[r2SCAN] hydrogen–oxygen-vacancy complex in the vicinity of the Si(001)–HfSiO4 interface, 0.4 Å from the upper (001) face of Si, interface 1, into amorphous HfSiO4 (remark: one site in one model; not checked against measurements): energy gained by binding H, relative to interstitial H 7.6 Å into a-HfSiO4, for EF at the Si valence-band edge = 1.08 eV, energy gained by binding H, relative to interstitial H 7.6 Å into a-HfSiO4, for EF at the centre of the Si gap = 0.91 eV, Eb (>0 bound) vs. interstitial H at 7.6 Å in a-HfSiO4, EF = E_CBM(Si) = 0.15 eV